Computed values

HSE06 on r2SCAN geometries gives an O atom (neighbours In at 2.09 Å (which has 5 O), In at 2.10 Å (5 O), In at 2.14 Å (5 O); 2.63 Å from the defect) at an O vacancy (charge +2; the missing O was bonded to 2 In and 2 Zn; nearest metals Zn at 2.2 Å, In at 2.4 Å, In at 2.4 Å, Ga at 3.0 Å and Zn at 3.5 Å) in InGaZnO4 with an amorphous structure (remark: such values missed their lab check; a learned potential made the glass; includes a lasting rearrangement of the glass) a ¹⁷O C_Q of 4.33 MHz and an electric field gradient asymmetry parameter of 0.29.